First-principles data

crystal	space group	system	method	remark	result
C49 TiSi$_2$	-	(100)-oriented single crystal, current in the (100) plane at 90° to [001], completely diffuse boundary scattering at the surfaces	r2SCAN + a Boltzmann size-effect model	not checked against measurements; its bulk resistivity comes from a calculation that missed its lab check	resistivity of a 5 nm wide square wire at 295 K 136 uOhm cm; resistivity of a 10 nm wide square wire at 295 K 86.5 uOhm cm; resistivity of a 20 nm wide square wire at 295 K 61.2 uOhm cm
Au2ScAl	Fm-3m	(110) top surface, current along [1-10], single crystal with fully diffuse surfaces	r2SCAN + a Boltzmann size-effect model	not checked against measurements; its bulk resistivity comes from a calculation that missed its lab check; the phonons aren't converged; the lattice has imaginary phonons at 295 K in one or more functionals	resistivity of a 5 nm wide square wire at 295 K 65.1 uOhm cm; resistivity of a 10 nm wide square wire at 295 K 52.9 uOhm cm; resistivity of a 20 nm wide square wire at 295 K 47.3 uOhm cm
Ni$_3$Sn	Pmmn, orthorhombic	orientation-averaged, single crystal, fully diffuse surfaces, a < b	r2SCAN + a Boltzmann size-effect model	not checked against measurements; its bulk resistivity comes from a calculation that missed its lab check	resistivity of a 5 nm wide square wire at 295 K 28.6 uOhm cm; resistivity of a 10 nm wide square wire at 295 K 18.1 uOhm cm; resistivity of a 20 nm wide square wire at 295 K 12.9 uOhm cm; resistivity of a 50 nm wide square wire at 295 K 9.75 uOhm cm
Al$_2$Y	Fd$\bar{3}$m, cubic	(111)-oriented single crystal, current in the (111) plane at 90° to [10$\bar{1}$], completely diffuse boundary scattering at the surfaces	r2SCAN + a Boltzmann size-effect model	not checked against measurements; its bulk resistivity comes from a calculation that missed its lab check	resistivity of a 5 nm wide square wire at 295 K 65.2 uOhm cm; resistivity of a 10 nm wide square wire at 295 K 46.3 uOhm cm; resistivity of a 20 nm wide square wire at 295 K 36.7 uOhm cm